formula; space group; system; functional; remark; maximum zone-center phonon frequency (no LO-TO splitting) [cm-1]
CuBC₄N₄; P4̄3m, No. 215; ε_biax = -2.4% in the (111) plane; N12; without LO-TO splitting; 2375